DFT results

* Rb₂Na₂ThO₄ [C2/m, No. 12]: DFT-PBEsol bulk modulus B_0 42 GPa
* zinc oxide (ZnO) [P6₃mc, No. 186], -0.5% equibiaxial strain in (112̄0): DFT-PBEsol (remark: without LO-TO splitting) highest phonon wavenumber at q = 0 (without LO–TO splitting) 544 1/cm